Relaxed structures from a DFT study of these cases:
- the reaction Cu* + CO(g) → Cu(CO)* at a top Cu atom (originally bonded to 3 Br) on CuBr(110)
- the reaction Cu(CO)* + Br* → Cu vacancy + CuBr(CO)(g) at a top Cu atom (originally bonded to 3 Br) on CuBr(110)
- the reaction Cu* + Br* → Cu vacancy + CuBr(g) at a top Cu atom (originally bonded to 3 Br) on CuBr(110)
- the reaction Cu* + Br* + CO(g) → Cu vacancy + CuBr(CO)(g) at a top Cu atom (originally bonded to 3 Br) on CuBr(110)
- the vacancy left by removing a top Cu atom (originally bonded to 3 Br) and 1 Br on CuBr(110)
- the etch reaction CuBr(s) + CO(g) → CuBr(CO)(g) of bulk CuBr (F-43m)
- a top Cu atom (originally bonded to 3 Br) carrying 1 CO on CuBr(110)

They can include metastable forms and reference structures, such as a clean host or a free molecule. Learned potentials proposed many of the starting structures, and made any amorphous part.

A slab (40 Br and 40 Cu atoms), relaxed in r2SCAN+rVV10 with the first 32 atoms held:
80
Lattice="13.7545 0 0 -4.5849 12.9679 0 0 0 27.5" pbc="T T F"
Br 12.509 0.682 6.001
Br 8.112 4.188 6
Br 3.34 7.166 6
Br -1.058 10.672 6
Br 5.654 1.017 6.257
Br 0.927 4.056 6.256
Br 10.239 7.501 6.258
Br 5.511 10.54 6.257
Cu -0.863 2.715 7.127
Cu 6.324 3.15 7.13
Cu 3.722 9.199 7.128
Cu -2.846 9.634 7.13
Cu 1.683 6.084 7.401
Cu 8.579 6.111 7.401
Cu -0.591 12.595 7.401
Cu 6.267 12.568 7.402
Cu 2.363 3.638 8.086
Cu 11.112 6.285 8.086
Cu 6.948 10.123 8.087
Cu 1.942 12.769 8.086
Cu 13.3 0.206 8.176
Br 8.934 0.932 8.152
Br 2.099 0.992 8.151
Cu 8.824 3.6 8.175
Cu 4.132 6.69 8.175
Br -0.235 7.415 8.151
Br 6.684 7.476 8.151
Cu -0.346 10.084 8.175
Br 11.373 3.94 8.522
Br 4.661 4.174 8.522
Br 2.203 10.424 8.522
Br 9.246 10.658 8.523
Cu 10.318 0.054 9.88
Cu 1.137 6.522 9.882
Cu 7.974 6.472 9.88
Cu -1.19 12.955 9.875
Br 5.682 0.835 10.232
Br 1.103 4.085 10.234
Br 10.267 7.316 10.233
Br 5.69 10.577 10.233
Br 12.577 0.846 10.37
Br 7.978 4.075 10.368
Br 3.399 7.332 10.365
Br -1.193 10.559 10.367
Cu 5.689 3.232 10.725
Cu 12.588 3.284 10.724
Cu 10.269 9.716 10.715
Cu 3.427 9.771 10.724
Br 9.076 0.705 12.075
Br 2.372 0.937 12.077
Br -0.091 7.185 12.075
Br 6.955 7.422 12.079
Cu 6.519 0.363 12.425
Cu 1.849 3.461 12.423
Br 4.393 4.239 12.448
Cu 11.117 6.861 12.424
Cu 6.421 9.937 12.423
Br 8.975 10.722 12.444
Cu 0.082 0.396 12.525
Cu 8.829 3.047 12.524
Br 11.229 4.178 12.458
Cu 4.655 6.883 12.506
Cu -0.362 9.526 12.517
Br 2.054 10.661 12.451
Cu -0.603 2.849 13.205
Cu 6.287 2.876 13.201
Cu 3.968 9.324 13.204
Cu -2.898 9.359 13.2
Cu 1.426 5.96 13.465
Cu 8.614 6.402 13.476
Cu 6.007 12.449 13.467
Cu -0.555 12.88 13.474
Br 12.387 0.816 14.342
Br 7.944 4.267 14.344
Br 3.219 7.296 14.341
Br -1.227 10.745 14.344
Br 5.819 0.95 14.604
Br 1.054 3.93 14.601
Br 10.407 7.432 14.605
Br 5.627 10.417 14.596

A slab (40 Br, 1 C, 40 Cu and 1 O atoms), relaxed in r2SCAN+rVV10 with the first 32 atoms held:
82
Lattice="13.7545 0 0 -4.5849 12.9679 0 0 0 27.5" pbc="T T F"
Br 12.509 0.682 6.001
Br 8.112 4.188 6
Br 3.34 7.166 6
Br -1.058 10.672 6
Br 5.654 1.017 6.257
Br 0.927 4.056 6.256
Br 10.239 7.501 6.258
Br 5.511 10.54 6.257
Cu -0.863 2.715 7.127
Cu 6.324 3.15 7.13
Cu 3.722 9.199 7.128
Cu -2.846 9.634 7.13
Cu 1.683 6.084 7.401
Cu 8.579 6.111 7.401
Cu -0.591 12.595 7.401
Cu 6.267 12.568 7.402
Cu 2.363 3.638 8.086
Cu 11.112 6.285 8.086
Cu 6.948 10.123 8.087
Cu 1.942 12.769 8.086
Cu 13.3 0.206 8.176
Br 8.934 0.932 8.152
Br 2.099 0.992 8.151
Cu 8.824 3.6 8.175
Cu 4.132 6.69 8.175
Br -0.235 7.415 8.151
Br 6.684 7.476 8.151
Cu -0.346 10.084 8.175
Br 11.373 3.94 8.522
Br 4.661 4.174 8.522
Br 2.203 10.424 8.522
Br 9.246 10.658 8.523
Cu 10.313 0.008 9.865
Cu 1.142 6.536 9.883
Cu 8.003 6.465 9.853
Cu -1.195 12.966 9.887
Br 5.677 0.844 10.231
Br 1.108 4.094 10.23
Br 10.28 7.318 10.238
Br 5.707 10.555 10.248
Br 12.56 0.846 10.365
Br 7.97 4.07 10.361
Br 3.405 7.341 10.366
Br -1.203 10.565 10.36
Cu 5.67 3.241 10.727
Cu -1.145 3.283 10.731
Cu 10.263 9.723 10.728
Cu 3.44 9.791 10.727
Br 9.093 0.707 12.074
Br 2.342 0.929 12.08
Br -0.079 7.2 12.079
Br 6.994 7.309 12.094
Cu 6.572 0.399 12.417
Cu 1.835 3.449 12.418
Cu 11.13 6.848 12.429
Cu 6.392 9.66 12.41
Br 2.03 10.684 12.428
Cu 0.035 0.355 12.489
Cu 8.785 3.042 12.506
Br 11.225 4.171 12.451
Br 4.386 4.259 12.452
Cu 4.65 6.974 12.519
Cu -0.364 9.553 12.508
Br 8.955 10.69 12.454
Cu -0.609 2.848 13.218
Cu 6.261 2.888 13.211
Cu -2.9 9.366 13.211
Cu 3.953 9.384 13.222
Cu 1.453 6.004 13.481
Cu 8.681 6.33 13.517
Cu -0.603 12.849 13.466
Cu 10.034 0.166 14.3
Br 12.429 0.829 14.366
Br 7.959 4.216 14.383
Br 3.231 7.355 14.365
Br -1.226 10.726 14.371
Br 5.627 10.653 14.415
Br 5.77 0.945 14.575
Br 1.061 3.962 14.586
Br 10.443 7.425 14.615
C 9.186 0.874 15.733
O 8.73 1.301 16.678

A slab (40 Br, 1 C, 40 Cu and 1 O atoms), relaxed in r2SCAN+rVV10 with the first 32 atoms held:
82
Lattice="13.7545 0 0 -4.5849 12.9679 0 0 0 27.5" pbc="T T F"
Br 12.509 0.682 6.001
Br 8.112 4.188 6
Br 3.34 7.166 6
Br -1.058 10.672 6
Br 5.654 1.017 6.257
Br 0.927 4.056 6.256
Br 10.239 7.501 6.258
Br 5.511 10.54 6.257
Cu -0.863 2.715 7.127
Cu 6.324 3.15 7.13
Cu 3.722 9.199 7.128
Cu -2.846 9.634 7.13
Cu 1.683 6.084 7.401
Cu 8.579 6.111 7.401
Cu -0.591 12.595 7.401
Cu 6.267 12.568 7.402
Cu 2.363 3.638 8.086
Cu 11.112 6.285 8.086
Cu 6.948 10.123 8.087
Cu 1.942 12.769 8.086
Cu 13.3 0.206 8.176
Br 8.934 0.932 8.152
Br 2.099 0.992 8.151
Cu 8.824 3.6 8.175
Cu 4.132 6.69 8.175
Br -0.235 7.415 8.151
Br 6.684 7.476 8.151
Cu -0.346 10.084 8.175
Br 11.373 3.94 8.522
Br 4.661 4.174 8.522
Br 2.203 10.424 8.522
Br 9.246 10.658 8.523
Cu -2.864 9.389 9.728
Cu 8.021 6.461 9.842
Cu 3.439 0.015 9.864
Cu 10.258 0.042 9.905
Cu 1.094 6.546 9.921
Br 1.101 4.104 10.228
Br 5.727 10.559 10.236
Br 5.737 0.808 10.277
Br 12.562 0.835 10.349
Br 10.34 7.169 10.334
Br 8.023 4.055 10.382
Br 3.376 7.34 10.354
Br -0.979 10.591 10.464
Cu 5.733 3.203 10.694
Cu -1.131 3.264 10.72
Cu 3.464 9.768 10.713
Br 2.312 0.918 12.033
Br 6.979 7.309 12.042
Br 9.143 10.599 12.029
Br -0.079 7.228 12.15
Br 9.336 0.62 12.177
Cu 6.977 0.687 12.417
Cu 1.897 3.437 12.397
Br 4.37 4.263 12.368
Cu 6.531 9.752 12.363
Cu 0.006 0.248 12.462
Cu 8.655 2.834 12.535
Br 11.285 4.002 12.545
Cu 11.234 6.427 12.514
Cu 4.653 6.853 12.469
Br 2.273 10.71 12.548
Cu 0.115 9.617 12.575
Cu -0.466 2.738 13.178
Cu 6.197 2.958 13.23
Cu 4.139 9.27 13.17
Cu 1.488 6.011 13.483
Cu 8.65 6.301 13.462
Cu -0.807 12.747 13.508
Cu 10.177 9.947 14.188
Br 7.966 4.206 14.342
Br -1.234 10.583 14.333
Cu 8.141 11.273 14.254
Br 5.649 0.904 14.392
Br 3.311 7.305 14.372
Br 12.572 0.736 14.453
Br 10.383 7.519 14.463
Br 1.116 3.948 14.572
Br 5.894 10.342 14.555
C 9.235 10.621 15.7
O 9.266 10.638 16.848

A slab (40 Br, 1 C, 40 Cu and 1 O atoms), relaxed in r2SCAN+rVV10 with the first 32 atoms held:
82
Lattice="13.7545 0 0 -4.5849 12.9679 0 0 0 27.5" pbc="T T F"
Br 12.509 0.682 6.001
Br 8.112 4.188 6
Br 3.34 7.166 6
Br -1.058 10.672 6
Br 5.654 1.017 6.257
Br 0.927 4.056 6.256
Br 10.239 7.501 6.258
Br 5.511 10.54 6.257
Cu -0.863 2.715 7.127
Cu 6.324 3.15 7.13
Cu 3.722 9.199 7.128
Cu -2.846 9.634 7.13
Cu 1.683 6.084 7.401
Cu 8.579 6.111 7.401
Cu -0.591 12.595 7.401
Cu 6.267 12.568 7.402
Cu 2.363 3.638 8.086
Cu 11.112 6.285 8.086
Cu 6.948 10.123 8.087
Cu 1.942 12.769 8.086
Cu 13.3 0.206 8.176
Br 8.934 0.932 8.152
Br 2.099 0.992 8.151
Cu 8.824 3.6 8.175
Cu 4.132 6.69 8.175
Br -0.235 7.415 8.151
Br 6.684 7.476 8.151
Cu -0.346 10.084 8.175
Br 11.373 3.94 8.522
Br 4.661 4.174 8.522
Br 2.203 10.424 8.522
Br 9.246 10.658 8.523
Cu 5.623 12.796 9.834
Cu 3.445 0.039 9.861
Cu 7.927 6.412 9.863
Cu 1.169 6.538 9.863
Br 5.721 0.839 10.249
Br 1.12 4.101 10.246
Br 10.219 7.281 10.236
Br 12.489 0.863 10.329
Br 5.813 10.477 10.34
Br 7.97 4.039 10.359
Br 3.373 7.432 10.355
Br -1.152 10.585 10.363
Cu 5.692 3.232 10.723
Cu -3.386 9.637 10.744
Cu 3.499 10.031 10.722
Cu -1.101 3.276 10.782
Br 6.692 7.194 12.024
Br 9.179 0.716 12.092
Br 2.443 0.827 12.103
Br -0.117 7.162 12.058
Br 9.108 10.927 12.339
Cu 0.08 1.021 12.359
Cu 1.7 3.151 12.433
Br 4.276 4.071 12.445
Br 11.129 4.234 12.385
Br 2 10.798 12.393
Cu 6.716 0.424 12.455
Cu 4.111 6.468 12.472
Cu 11.106 6.831 12.453
Cu -1.308 9.197 12.457
Cu 8.727 2.993 12.571
Cu 7.384 9.331 12.728
Cu 6.288 2.874 13.241
Cu 10.003 8.96 13.238
Cu -0.716 3.179 13.346
Cu 3.895 9.811 13.32
Cu 8.525 6.81 13.428
Cu 1.659 6.396 13.512
Cu -0.639 12.594 13.658
Cu 10.209 0.081 14.273
Br 12.523 0.991 14.343
Br 7.885 4.389 14.268
Br 5.908 10.577 14.267
Br 3.434 7.647 14.402
Br -1.413 10.523 14.375
Br 5.681 0.933 14.546
Br 1.089 4.274 14.46
Br 10.402 7.204 14.769
C 9.263 0.715 15.684
O 8.724 1.134 16.587

A slab (40 Br, 1 C, 40 Cu and 1 O atoms), relaxed in r2SCAN+rVV10 with the first 32 atoms held:
82
Lattice="13.7545 0 0 -4.5849 12.9679 0 0 0 27.5" pbc="T T F"
Br 12.509 0.682 6.001
Br 8.112 4.188 6
Br 3.34 7.166 6
Br -1.058 10.672 6
Br 5.654 1.017 6.257
Br 0.927 4.056 6.256
Br 10.239 7.501 6.258
Br 5.511 10.54 6.257
Cu -0.863 2.715 7.127
Cu 6.324 3.15 7.13
Cu 3.722 9.199 7.128
Cu -2.846 9.634 7.13
Cu 1.683 6.084 7.401
Cu 8.579 6.111 7.401
Cu -0.591 12.595 7.401
Cu 6.267 12.568 7.402
Cu 2.363 3.638 8.086
Cu 11.112 6.285 8.086
Cu 6.948 10.123 8.087
Cu 1.942 12.769 8.086
Cu 13.3 0.206 8.176
Br 8.934 0.932 8.152
Br 2.099 0.992 8.151
Cu 8.824 3.6 8.175
Cu 4.132 6.69 8.175
Br -0.235 7.415 8.151
Br 6.684 7.476 8.151
Cu -0.346 10.084 8.175
Br 11.373 3.94 8.522
Br 4.661 4.174 8.522
Br 2.203 10.424 8.522
Br 9.246 10.658 8.523
Cu 7.973 6.393 9.83
Cu 3.436 0.027 9.868
Cu 10.246 0.081 9.933
Cu 1.102 6.52 9.897
Br 1.078 4.093 10.233
Br 5.687 10.579 10.209
Br 5.712 0.822 10.264
Br 12.553 0.856 10.347
Br 10.267 7.248 10.259
Br 3.36 7.353 10.35
Br 7.996 4.025 10.383
Br -1.178 10.582 10.37
Cu 10.347 9.625 10.614
Cu 5.681 3.218 10.719
Cu 12.566 3.278 10.751
Cu 3.455 9.799 10.788
Br 2.363 0.975 12.037
Br 6.956 7.254 12.043
Br -0.088 7.213 12.124
Br 9.262 0.645 12.175
Cu 5.917 9.433 12.304
Br 9.011 10.754 12.305
Cu 6.905 0.758 12.417
Cu 1.814 3.49 12.435
Br 4.324 4.312 12.374
Cu 0.067 0.559 12.495
Br 11.228 4.175 12.504
Cu 11.146 6.784 12.457
Cu 4.589 6.965 12.502
Cu -0.343 9.602 12.518
Br 1.994 10.695 12.455
Cu 8.63 2.868 12.57
Cu -2.927 9.359 13.122
Cu -0.587 2.916 13.22
Cu 6.148 3.022 13.249
Cu 3.667 9.252 13.303
Cu 1.386 5.957 13.517
Cu 8.619 6.34 13.526
Cu -0.805 12.781 13.549
Br 12.407 0.775 14.352
Br 5.638 0.96 14.428
Br 7.932 4.226 14.379
Br 5.662 10.435 14.417
Br -1.303 10.66 14.427
Br 3.233 7.216 14.454
Br 10.362 7.477 14.592
Cu 7.989 11.268 14.586
Br 1.086 3.909 14.652
C 8.941 10.675 16.002
O 9.508 10.333 16.921

A slab (39 Br and 39 Cu atoms), relaxed in r2SCAN+rVV10 with the first 32 atoms held:
78
Lattice="13.7545 0 0 -4.5849 12.9679 0 0 0 27.5" pbc="T T F"
Br 12.509 0.682 6.001
Br 8.112 4.188 6
Br 3.34 7.166 6
Br -1.058 10.672 6
Br 5.654 1.017 6.257
Br 0.927 4.056 6.256
Br 10.239 7.501 6.258
Br 5.511 10.54 6.257
Cu -0.863 2.715 7.127
Cu 6.324 3.15 7.13
Cu 3.722 9.199 7.128
Cu -2.846 9.634 7.13
Cu 1.683 6.084 7.401
Cu 8.579 6.111 7.401
Cu -0.591 12.595 7.401
Cu 6.267 12.568 7.402
Cu 2.363 3.638 8.086
Cu 11.112 6.285 8.086
Cu 6.948 10.123 8.087
Cu 1.942 12.769 8.086
Cu 13.3 0.206 8.176
Br 8.934 0.932 8.152
Br 2.099 0.992 8.151
Cu 8.824 3.6 8.175
Cu 4.132 6.69 8.175
Br -0.235 7.415 8.151
Br 6.684 7.476 8.151
Cu -0.346 10.084 8.175
Br 11.373 3.94 8.522
Br 4.661 4.174 8.522
Br 2.203 10.424 8.522
Br 9.246 10.658 8.523
Cu -1.15 12.951 9.845
Cu 10.279 0.054 9.902
Cu 1.046 6.506 9.918
Cu 7.983 6.487 9.883
Br 5.713 0.8 10.249
Br 1.117 4.103 10.248
Br 10.28 7.334 10.245
Br 3.357 7.34 10.322
Br -1.302 10.556 10.334
Br 5.697 10.553 10.304
Br 12.592 0.806 10.372
Br 7.995 4.09 10.366
Cu 5.752 3.189 10.739
Cu 3.395 9.758 10.693
Cu 10.053 9.676 10.778
Cu -1.026 3.174 10.934
Cu 7.477 9.519 11.573
Br 2.428 0.877 12.05
Br 6.835 7.283 12.085
Br -0.015 7.37 12.12
Br 9.349 0.759 12.152
Cu 7.016 0.975 12.329
Br 4.299 4.202 12.371
Br 11.203 4.299 12.398
Cu 11.19 6.871 12.43
Br 2.06 10.757 12.401
Cu 0.094 0.993 12.549
Cu 1.607 3.163 12.464
Cu 4.261 6.679 12.46
Cu -0.358 9.845 12.457
Cu 8.746 3.013 12.563
Br 9.1 10.857 12.601
Cu 2.983 8.794 13.122
Cu -2.848 9.362 13.235
Cu 6.223 3.127 13.302
Cu -0.728 3.187 13.523
Cu 8.561 6.409 13.476
Cu 1.787 6.59 13.487
Cu -0.736 12.655 13.575
Br 5.7 0.96 14.323
Br 7.98 4.281 14.427
Br 1.136 4.441 14.42
Br 12.567 1.079 14.475
Br 10.368 7.425 14.58
Br -1.176 10.58 14.559
Br 3.737 7.329 14.722

A slab (39 Br and 39 Cu atoms), relaxed in r2SCAN+rVV10 with the first 32 atoms held:
78
Lattice="13.7545 0 0 -4.5849 12.9679 0 0 0 27.5" pbc="T T F"
Br 12.509 0.682 6.001
Br 8.112 4.188 6
Br 3.34 7.166 6
Br -1.058 10.672 6
Br 5.654 1.017 6.257
Br 0.927 4.056 6.256
Br 10.239 7.501 6.258
Br 5.511 10.54 6.257
Cu -0.863 2.715 7.127
Cu 6.324 3.15 7.13
Cu 3.722 9.199 7.128
Cu -2.846 9.634 7.13
Cu 1.683 6.084 7.401
Cu 8.579 6.111 7.401
Cu -0.591 12.595 7.401
Cu 6.267 12.568 7.402
Cu 2.363 3.638 8.086
Cu 11.112 6.285 8.086
Cu 6.948 10.123 8.087
Cu 1.942 12.769 8.086
Cu 13.3 0.206 8.176
Br 8.934 0.932 8.152
Br 2.099 0.992 8.151
Cu 8.824 3.6 8.175
Cu 4.132 6.69 8.175
Br -0.235 7.415 8.151
Br 6.684 7.476 8.151
Cu -0.346 10.084 8.175
Br 11.373 3.94 8.522
Br 4.661 4.174 8.522
Br 2.203 10.424 8.522
Br 9.246 10.658 8.523
Cu 7.979 6.407 9.841
Cu -1.17 12.913 9.871
Cu 1.079 6.685 9.972
Cu 5.426 12.882 9.972
Br 1.149 4.191 10.171
Br 10.263 7.278 10.228
Br 5.722 10.511 10.239
Br 5.71 0.777 10.267
Br 12.452 0.806 10.351
Br 7.997 4.02 10.37
Br 3.384 7.327 10.357
Br -1.275 10.509 10.375
Cu -1.111 3.32 10.611
Cu 5.701 3.156 10.711
Cu 3.504 9.72 10.813
Cu 10.143 9.656 10.782
Cu 0.383 1.682 11.734
Br 6.932 7.296 12.013
Br 2.527 0.885 12.142
Br -0.152 7.297 12.125
Br 9.275 0.587 12.242
Cu 2.055 3.461 12.336
Br 11.217 4.133 12.392
Br 4.381 4.313 12.358
Cu 11.065 6.721 12.422
Br 2.124 10.753 12.443
Cu 6.882 0.559 12.452
Cu 8.44 2.736 12.532
Cu 6.304 9.726 12.477
Cu -0.119 9.935 12.523
Br 8.801 10.613 12.464
Cu 4.629 7.09 12.568
Cu -0.339 3.81 13.007
Cu 6.053 2.851 13.274
Cu 10.133 8.913 13.334
Cu 1.234 5.868 13.414
Cu 8.65 6.526 13.44
Cu 3.925 9.385 13.367
Cu -0.686 12.322 13.632
Br 7.853 4.259 14.219
Br 3.051 7.26 14.302
Br -1.587 10.311 14.333
Br 5.558 0.81 14.44
Br 5.648 10.344 14.622
Br 1.272 3.829 14.658
Br 10.518 7.061 14.751

A molecule (1 Br, 1 C, 1 Cu and 1 O atoms), relaxed in r2SCAN+rVV10:
4
pbc="F F F"
Cu -0.178 -0.021 0.593
Br -0.805 -0.093 2.667
C 0.328 0.038 -1.088
O 0.655 0.076 -2.172

A slab (39 Br and 39 Cu atoms), relaxed in r2SCAN+rVV10 with the first 32 atoms held:
78
Lattice="13.7545 0 0 -4.5849 12.9679 0 0 0 27.5" pbc="T T F"
Br 12.509 0.682 6.001
Br 8.112 4.188 6
Br 3.34 7.166 6
Br -1.058 10.672 6
Br 5.654 1.017 6.257
Br 0.927 4.056 6.256
Br 10.239 7.501 6.258
Br 5.511 10.54 6.257
Cu -0.863 2.715 7.127
Cu 6.324 3.15 7.13
Cu 3.722 9.199 7.128
Cu -2.846 9.634 7.13
Cu 1.683 6.084 7.401
Cu 8.579 6.111 7.401
Cu -0.591 12.595 7.401
Cu 6.267 12.568 7.402
Cu 2.363 3.638 8.086
Cu 11.112 6.285 8.086
Cu 6.948 10.123 8.087
Cu 1.942 12.769 8.086
Cu 13.3 0.206 8.176
Br 8.934 0.932 8.152
Br 2.099 0.992 8.151
Cu 8.824 3.6 8.175
Cu 4.132 6.69 8.175
Br -0.235 7.415 8.151
Br 6.684 7.476 8.151
Cu -0.346 10.084 8.175
Br 11.373 3.94 8.522
Br 4.661 4.174 8.522
Br 2.203 10.424 8.522
Br 9.246 10.658 8.523
Cu 10.546 0.291 9.771
Cu 1.159 6.543 9.862
Cu 7.968 6.492 9.888
Cu 3.377 0.152 9.985
Br 1.131 4.109 10.212
Br 10.23 7.363 10.214
Br 5.685 10.673 10.156
Br 5.751 0.756 10.289
Br -1.266 10.604 10.329
Br 12.731 0.861 10.436
Br 7.969 4.081 10.361
Br 3.39 7.391 10.352
Cu 5.71 3.136 10.699
Cu -1.141 3.29 10.676
Cu 3.528 9.873 10.837
Cu 10.213 9.787 10.862
Br 2.242 0.914 12.063
Br -0.132 7.098 12.052
Br 6.841 7.358 12.07
Br 9.426 0.727 12.151
Br 4.337 4.218 12.349
Cu 7.028 0.649 12.407
Cu 1.911 3.361 12.377
Br 11.135 4.217 12.357
Cu 10.988 6.937 12.435
Cu -1.196 9.226 12.354
Cu 6.143 9.839 12.367
Br 1.879 10.503 12.449
Cu 8.462 2.89 12.494
Cu 4.543 6.772 12.494
Br 8.678 10.657 12.463
Cu 4.037 11.504 12.793
Cu -0.453 3.925 13.066
Cu 6.069 2.863 13.295
Cu 3.83 9.085 13.286
Cu 1.274 5.74 13.441
Cu 10.284 9.234 13.393
Cu 8.503 6.421 13.48
Cu -0.893 12.681 13.467
Br 7.825 4.23 14.325
Br -1.45 10.539 14.307
Br 5.644 0.76 14.357
Br 3.093 7.081 14.368
Br 5.424 10.465 14.548
Br 1.173 3.687 14.684
Br 10.334 7.235 14.711

A slab (39 Br and 39 Cu atoms), relaxed in r2SCAN+rVV10 with the first 32 atoms held:
78
Lattice="13.7545 0 0 -4.5849 12.9679 0 0 0 27.5" pbc="T T F"
Br 12.509 0.682 6.001
Br 8.112 4.188 6
Br 3.34 7.166 6
Br -1.058 10.672 6
Br 5.654 1.017 6.257
Br 0.927 4.056 6.256
Br 10.239 7.501 6.258
Br 5.511 10.54 6.257
Cu -0.863 2.715 7.127
Cu 6.324 3.15 7.13
Cu 3.722 9.199 7.128
Cu -2.846 9.634 7.13
Cu 1.683 6.084 7.401
Cu 8.579 6.111 7.401
Cu -0.591 12.595 7.401
Cu 6.267 12.568 7.402
Cu 2.363 3.638 8.086
Cu 11.112 6.285 8.086
Cu 6.948 10.123 8.087
Cu 1.942 12.769 8.086
Cu 13.3 0.206 8.176
Br 8.934 0.932 8.152
Br 2.099 0.992 8.151
Cu 8.824 3.6 8.175
Cu 4.132 6.69 8.175
Br -0.235 7.415 8.151
Br 6.684 7.476 8.151
Cu -0.346 10.084 8.175
Br 11.373 3.94 8.522
Br 4.661 4.174 8.522
Br 2.203 10.424 8.522
Br 9.246 10.658 8.523
Cu 8.007 6.442 9.845
Cu 3.422 0.018 9.883
Cu 10.272 0.04 9.908
Cu 1.121 6.538 9.887
Br 1.131 4.085 10.208
Br 10.245 7.404 10.211
Br 5.719 10.549 10.228
Br 5.708 0.803 10.266
Br 12.595 0.847 10.402
Br 7.998 4.043 10.369
Br 3.366 7.336 10.357
Br -1.205 10.556 10.363
Cu 5.706 3.192 10.712
Cu -1.128 3.351 10.668
Cu 10.248 9.909 10.769
Cu 3.513 9.75 10.86
Cu -4.102 12.445 11.628
Br 6.915 7.224 12.041
Br 2.319 0.901 12.065
Br -0.147 7.183 12.072
Br 9.255 0.566 12.161
Cu 6.866 0.542 12.444
Cu 1.96 3.525 12.39
Br 11.159 4.175 12.371
Br 4.346 4.28 12.367
Cu 11 6.795 12.384
Cu 5.931 9.479 12.386
Br 1.944 10.665 12.406
Cu 8.422 2.714 12.492
Cu -0.373 9.573 12.515
Cu 4.57 7.127 12.566
Br 8.823 10.484 12.577
Cu -0.427 3.982 13.084
Cu -2.918 9.267 13.23
Cu 6.039 2.857 13.26
Cu 1.254 5.829 13.454
Cu 8.561 6.279 13.512
Cu 3.659 9.364 13.455
Cu -0.802 12.694 13.522
Br 7.878 4.124 14.304
Br 3.038 7.18 14.375
Br 5.631 0.838 14.474
Br 5.533 10.313 14.517
Br -1.301 10.586 14.454
Br 10.372 7.299 14.602
Br 1.21 3.732 14.679

A slab (39 Br and 39 Cu atoms), relaxed in r2SCAN+rVV10 with the first 32 atoms held:
78
Lattice="13.7545 0 0 -4.5849 12.9679 0 0 0 27.5" pbc="T T F"
Br 12.509 0.682 6.001
Br 8.112 4.188 6
Br 3.34 7.166 6
Br -1.058 10.672 6
Br 5.654 1.017 6.257
Br 0.927 4.056 6.256
Br 10.239 7.501 6.258
Br 5.511 10.54 6.257
Cu -0.863 2.715 7.127
Cu 6.324 3.15 7.13
Cu 3.722 9.199 7.128
Cu -2.846 9.634 7.13
Cu 1.683 6.084 7.401
Cu 8.579 6.111 7.401
Cu -0.591 12.595 7.401
Cu 6.267 12.568 7.402
Cu 2.363 3.638 8.086
Cu 11.112 6.285 8.086
Cu 6.948 10.123 8.087
Cu 1.942 12.769 8.086
Cu 13.3 0.206 8.176
Br 8.934 0.932 8.152
Br 2.099 0.992 8.151
Cu 8.824 3.6 8.175
Cu 4.132 6.69 8.175
Br -0.235 7.415 8.151
Br 6.684 7.476 8.151
Cu -0.346 10.084 8.175
Br 11.373 3.94 8.522
Br 4.661 4.174 8.522
Br 2.203 10.424 8.522
Br 9.246 10.658 8.523
Cu 3.612 0.213 9.8
Cu 1.11 6.489 9.866
Cu 10.195 0.091 9.982
Cu 7.953 6.599 9.964
Br 1.121 4.068 10.235
Br 10.262 7.379 10.236
Br 5.545 10.573 10.184
Br 7.957 4.134 10.312
Br 3.347 7.366 10.334
Br -1.206 10.635 10.329
Br 5.828 0.765 10.362
Br 12.548 0.769 10.369
Cu 5.719 3.148 10.649
Cu -1.083 3.166 10.76
Cu -3.431 9.828 10.836
Cu 3.277 9.852 10.865
Br 2.468 0.773 12.146
Br 9.103 0.894 12.08
Br -0.004 7.219 12.095
Br 6.752 7.201 12.129
Br 4.277 4.103 12.345
Br 11.221 4.259 12.329
Cu 1.474 2.983 12.39
Cu 8.86 3.343 12.436
Cu 11.319 6.87 12.379
Br 8.664 10.469 12.437
Cu 0.104 0.749 12.489
Cu 4.3 6.674 12.455
Cu -0.636 9.536 12.506
Cu 5.291 10.277 12.453
Br 1.82 10.551 12.586
Cu -3.039 11.59 12.777
Cu 6.456 3.923 13.061
Cu 3.301 8.901 13.309
Cu -3.08 9.133 13.286
Cu -0.829 2.962 13.397
Cu 8.126 5.789 13.427
Cu 1.807 6.483 13.471
Cu 5.845 12.597 13.553
Br 1.006 4.265 14.325
Br 12.409 0.829 14.367
Br 10.007 7.1 14.363
Br -1.516 10.607 14.442
Br 8.074 3.751 14.702
Br 5.403 10.58 14.691
Br 3.674 7.098 14.761
